Computed values

low quartz (silicon(IV) oxide), Sn-P pair (Sn(Si)–P(Si)), M_tot = 1 μ_B at q = 0, M_tot = 0 μ_B at q = -1, metastable state at q = -1 by DD-r2SCAN (remark: such values missed their lab check) -> relaxation energy (charge 0, from the geometry of charge -1) 1.63 eV, Huang Rhys factor (charge 0, from the geometry of charge -1) 57, effective phonon energy (charge 0, along the 0/-1 configuration coordinate) 24 meV, relaxation energy (charge -1, from the geometry of charge 0) 1.69 eV, Huang Rhys factor (charge -1, from the geometry of charge 0) 60, effective phonon energy (charge -1, along the 0/-1 configuration coordinate) 24 meV
rutile titanium(IV) oxide, Tc-for-Ti substitution (Tc(Ti)), total magnetic moment 2 μB for q = -1 and 3 μB for q = -2 by HISS (remark: a lower electronic state was found; depends on the cell's size; from an extrapolated curve; such values missed their lab check) -> relaxation energy (charge -2, from the geometry of charge -1) 1.05 eV, Huang Rhys factor (charge -2, from the geometry of charge -1) 16
wurtzite aluminium nitride (No. 186), O interstitial defect (Oᵢ), M_tot = 1 μ_B at q = -1, M_tot = 0 μ_B at q = -2, metastable state at q = -2 by DD-r2SCAN (remark: one charge is never the lowest (negative U); such values missed their lab check) -> relaxation energy (charge -1, from the geometry of charge -2) 1.65 eV, relaxation energy (charge -2, from the geometry of charge -1) 1.90 eV
m-zirconium(IV) oxide, As-for-O substitution (As(O)), oxygen site having 4 zirconium neighbours, mean distance 2.21 Å, excess of spin-up over spin-down worth 0 μB at charge +5 and 1 μB at charge +4, charge +5 relaxed to a metastable form by HISS (remark: it has rearranged away from the named sites; one charge is never the lowest (negative U); an unsure charge correction; such values missed their lab check) -> relaxation energy (charge +5, from the geometry of charge +4) 1.87 eV, relaxation energy (charge +4, from the geometry of charge +5) 2.98 eV
hexagonal lanthanum sesquioxide (No. 164), Cr-for-La substitution (Cr(La)), total magnetic moment 1 μB for q = +4 and 0 μB for q = +3 by HISS (remark: an unsure charge correction; such values missed their lab check) -> relaxation energy (charge +4, from the geometry of charge +3) 1.15 eV, Huang Rhys factor (charge +4, from the geometry of charge +3) 41, effective phonon energy (charge +4, along the +4/+3 configuration coordinate) 23 meV, relaxation energy (charge +3, from the geometry of charge +4) 1.20 eV, Huang Rhys factor (charge +3, from the geometry of charge +4) 40, effective phonon energy (charge +3, along the +4/+3 configuration coordinate) 26 meV
alpha-aluminum(III) oxide (No. 167), Ta interstitial defect (Taᵢ), M_tot = 0 μ_B at q = +3, M_tot = 1 μ_B at q = +2, metastable state at q = +2 by DD-r2SCAN (remark: one charge is never the lowest (negative U); it has rearranged away from the named sites; such values missed their lab check) -> relaxation energy (charge +3, from the geometry of charge +2) 1.21 eV, Huang Rhys factor (charge +3, from the geometry of charge +2) 17, effective phonon energy (charge +3, along the +3/+2 configuration coordinate) 60 meV, relaxation energy (charge +2, from the geometry of charge +3) 1.19 eV, Huang Rhys factor (charge +2, from the geometry of charge +3) 17, effective phonon energy (charge +2, along the +3/+2 configuration coordinate) 59 meV
wurtzite gallium mononitride (No. 186), S-O pair (S(N)–O(N)), total magnetic moment 1 μB for q = +1 and 0 μB for q = 0 by HSE06 (remark: one charge is never the lowest (negative U); the pair isn't bound at some charges; such values missed their lab check) -> relaxation energy (charge +1, from the geometry of charge 0) 1.30 eV
cubic MgO (magnesium monoxide) (No. 225), vanadium-for-Mg substitution, total magnetic moment 2 μB for q = +1 and 3 μB for q = 0 by HSE06 (remark: such values missed their lab check) -> relaxation energy (charge +1, from the geometry of charge 0) 1.27 eV, Huang Rhys factor (charge +1, from the geometry of charge 0) 15, effective phonon energy (charge +1, along the +1/0 configuration coordinate) 79 meV, relaxation energy (charge 0, from the geometry of charge +1) 1.29 eV, Huang Rhys factor (charge 0, from the geometry of charge +1) 16, effective phonon energy (charge 0, along the +1/0 configuration coordinate) 78 meV
monoclinic hafnium(IV) oxide, vacancy-Ca pair (Va(O)–Ca(Hf)), oxygen site having 3 hafnium neighbours, mean distance 2.08 Å, excess of spin-up over spin-down worth 0 μB at charge +2 and 1 μB at charge +1, charge +1 relaxed to a metastable form by HSE06 (remark: one charge is never the lowest (negative U); such values missed their lab check) -> relaxation energy (charge +2, from the geometry of charge +1) 1.19 eV, Huang Rhys factor (charge +2, from the geometry of charge +1) 39, effective phonon energy (charge +2, along the +2/+1 configuration coordinate) 25 meV, relaxation energy (charge +1, from the geometry of charge +2) 1.13 eV, Huang Rhys factor (charge +1, from the geometry of charge +2) 37, effective phonon energy (charge +1, along the +2/+1 configuration coordinate) 25 meV
ordered Hf₀.₅Zr₀.₅O₂ (No. 7), vacancy-Ga pair (Va(O)–Ga(Hf)), 2Hf+1Zr-coordinated O site (mean 2.11 Å), net spin polarization 1 μB in the +2 charge state and 0 μB in the +1 charge state by DD-r2SCAN (remark: from an extrapolated curve; such values missed their lab check) -> relaxation energy (charge +2, from the geometry of charge +1) 1.33 eV, Huang Rhys factor (charge +2, from the geometry of charge +1) 41
β-trisilicon tetranitride, Si-B pair (Si(N)–B(Si)), 3-fold Si-coordinated N site, mean distance 1.73 Å, total magnetic moment 0 μB for q = 0 and 1 μB for q = -1 by r2SCAN (remark: the same atoms are lower as another defect; one charge is never the lowest (negative U); such values missed their lab check) -> relaxation energy (charge 0, from the geometry of charge -1) 1.05 eV, Huang Rhys factor (charge 0, from the geometry of charge -1) 20, effective phonon energy (charge 0, along the 0/-1 configuration coordinate) 46 meV, relaxation energy (charge -1, from the geometry of charge 0) 1.45 eV, Huang Rhys factor (charge -1, from the geometry of charge 0) 37, effective phonon energy (charge -1, along the 0/-1 configuration coordinate) 35 meV
elemental silicon-I, substitutional Ir dopant (Ir(Si)), total magnetic moment 1 μB for q = 0 and 0 μB for q = -1 by HISS (remark: such values missed their lab check) -> relaxation energy (charge 0, from the geometry of charge -1) 0.16 eV, Huang Rhys factor (charge 0, from the geometry of charge -1) 9.3, effective phonon energy (charge 0, along the 0/-1 configuration coordinate) 18 meV, relaxation energy (charge -1, from the geometry of charge 0) 0.18 eV, Huang Rhys factor (charge -1, from the geometry of charge 0) 9.7, effective phonon energy (charge -1, along the 0/-1 configuration coordinate) 19 meV
4H-carborundum (No. 186), vacant C site complexed with a vanadium-for-Si substitution, at h-C and h-Si lattice sites, total magnetization 1 μB for q = 0 and 0 μB for q = -1 by DD-r2SCAN (remark: the spin is unsure; a lower electronic state was found; such values missed their lab check) -> relaxation energy (charge 0, from the geometry of charge -1) 0.59 eV, Huang Rhys factor (charge 0, from the geometry of charge -1) 14, effective phonon energy (charge 0, along the 0/-1 configuration coordinate) 39 meV, relaxation energy (charge -1, from the geometry of charge 0) 0.68 eV, Huang Rhys factor (charge -1, from the geometry of charge 0) 14, effective phonon energy (charge -1, along the 0/-1 configuration coordinate) 46 meV
β-gallium sesquioxide, O-H pair (Oᵢ–Hᵢ), total magnetic moment 0 μB for q = +1 and 1 μB for q = 0 by DD-r2SCAN (remark: a lower electronic state was found; one charge is never the lowest (negative U); from an extrapolated curve; such values missed their lab check) -> relaxation energy (charge 0, from the geometry of charge +1) 5.71 eV
rutile germanium(IV) oxide, Mo-for-Ge substitution (Mo(Ge)), total magnetic moment 2 μB for q = 0 and 3 μB for q = -1 by r2SCAN (remark: one charge would lose its carrier to a band; from an extrapolated curve; such values missed their lab check) -> relaxation energy (charge -1, from the geometry of charge 0) 0.64 eV, Huang Rhys factor (charge -1, from the geometry of charge 0) 7.7
c-boron monoarsenide, Ti-for-B substitution (Ti(B)), M_tot = 0 μ_B at q = +1, M_tot = 1 μ_B at q = 0, metastable state at q = +1 by HISS (remark: such values missed their lab check) -> relaxation energy (charge +1, from the geometry of charge 0) 0.04 eV, Huang Rhys factor (charge +1, from the geometry of charge 0) 1.3, effective phonon energy (charge +1, along the +1/0 configuration coordinate) 32 meV, relaxation energy (charge 0, from the geometry of charge +1) 0.04 eV, Huang Rhys factor (charge 0, from the geometry of charge +1) 1.3, effective phonon energy (charge 0, along the +1/0 configuration coordinate) 32 meV
zinc blende gallium monophosphide, Pt-for-Ga substitution (Pt(Ga)), total magnetic moment 1 μB for q = -2 and 0 μB for q = -3 by HISS (remark: such values missed their lab check) -> relaxation energy (charge -2, from the geometry of charge -3) 0.20 eV, Huang Rhys factor (charge -2, from the geometry of charge -3) 11, effective phonon energy (charge -2, along the -2/-3 configuration coordinate) 16 meV, relaxation energy (charge -3, from the geometry of charge -2) 0.18 eV, Huang Rhys factor (charge -3, from the geometry of charge -2) 11, effective phonon energy (charge -3, along the -2/-3 configuration coordinate) 15 meV
rutile SnO2 (P42/mnm), Fe on Sn's site, net spin 3 μB at charge +1 and 4 μB at charge 0 by r2SCAN (remark: a lower electronic state was found; such values missed their lab check) -> relaxation energy (charge +1, from the geometry of charge 0) 0.74 eV, Huang Rhys factor (charge +1, from the geometry of charge 0) 14, effective phonon energy (charge +1, along the +1/0 configuration coordinate) 46 meV, relaxation energy (charge 0, from the geometry of charge +1) 0.84 eV, Huang Rhys factor (charge 0, from the geometry of charge +1) 15, effective phonon energy (charge 0, along the +1/0 configuration coordinate) 49 meV
tungstenite (tungsten(IV) sulfide) (No. 194), vacant S site (Va(S)), total magnetic moment 0 μB for q = 0 and 1 μB for q = -1 by HISS (remark: such values missed their lab check) -> relaxation energy (charge 0, from the geometry of charge -1) 0.11 eV, Huang Rhys factor (charge 0, from the geometry of charge -1) 6.2, effective phonon energy (charge 0, along the 0/-1 configuration coordinate) 17 meV, relaxation energy (charge -1, from the geometry of charge 0) 0.11 eV, Huang Rhys factor (charge -1, from the geometry of charge 0) 6.5, effective phonon energy (charge -1, along the 0/-1 configuration coordinate) 17 meV
wurtzite zinc monoxide (No. 186), vacancy-Cu pair (Va(Zn)–Cu(Zn)), total magnetic moment 4 μB for q = +1 and 3 μB for q = 0 by HSE06 (remark: the spin is unsure; such values missed their lab check) -> relaxation energy (charge +1, from the geometry of charge 0) 0.54 eV, Huang Rhys factor (charge +1, from the geometry of charge 0) 17, effective phonon energy (charge +1, along the +1/0 configuration coordinate) 23 meV, relaxation energy (charge 0, from the geometry of charge +1) 0.72 eV, Huang Rhys factor (charge 0, from the geometry of charge +1) 21, effective phonon energy (charge 0, along the +1/0 configuration coordinate) 29 meV
zinc blende Si₀.₅Ge₀.₅ (No. 216), vacancy-C pair (Va(Ge)–C(Si)), chemically ordered alloy, total spin moment of 1 μ_B in the -1 charge state and 0 μ_B in the -2 charge state by DD-r2SCAN (remark: the same atoms are lower as another defect; such values missed their lab check) -> relaxation energy (charge -1, from the geometry of charge -2) 0.17 eV, Huang Rhys factor (charge -1, from the geometry of charge -2) 7.0, effective phonon energy (charge -1, along the -1/-2 configuration coordinate) 24 meV, relaxation energy (charge -2, from the geometry of charge -1) 0.13 eV, Huang Rhys factor (charge -2, from the geometry of charge -1) 6.1, effective phonon energy (charge -2, along the -1/-2 configuration coordinate) 22 meV
diamond-cubic Ge (Fd-3m), P on Ge's site next to a vacancy of Ge, net spin 1 μB at charge 0 and 0 μB at charge -1 by HSE06 (remark: the spin is unsure; depends on the cell's size; such values missed their lab check) -> relaxation energy (charge 0, from the geometry of charge -1) 0.09 eV, Huang Rhys factor (charge 0, from the geometry of charge -1) 8.0, effective phonon energy (charge 0, along the 0/-1 configuration coordinate) 11 meV, relaxation energy (charge -1, from the geometry of charge 0) 0.14 eV, Huang Rhys factor (charge -1, from the geometry of charge 0) 11, effective phonon energy (charge -1, along the 0/-1 configuration coordinate) 13 meV
zinc-blende InP (F-43m), Cu on In's site, net spin 2 μB at charge 0 and 1 μB at charge -1 by r2SCAN (remark: such values missed their lab check) -> relaxation energy (charge 0, from the geometry of charge -1) 0.06 eV, Huang Rhys factor (charge 0, from the geometry of charge -1) 3.9, effective phonon energy (charge 0, along the 0/-1 configuration coordinate) 11 meV, relaxation energy (charge -1, from the geometry of charge 0) 0.07 eV, Huang Rhys factor (charge -1, from the geometry of charge 0) 4.3, effective phonon energy (charge -1, along the 0/-1 configuration coordinate) 12 meV
monoclinic InGaZnO₄ (indium gallium zinc oxide) (No. 10), F-Al pair (Fᵢ–Al(Ga)), ordered cation arrangement, net magnetization 2 μB (q = +1), 1 μB (q = 0) by DD-r2SCAN (remark: the same atoms are lower as another defect; from an extrapolated curve; such values missed their lab check) -> relaxation energy (charge +1, from the geometry of charge 0) 1.24 eV, Huang Rhys factor (charge +1, from the geometry of charge 0) 41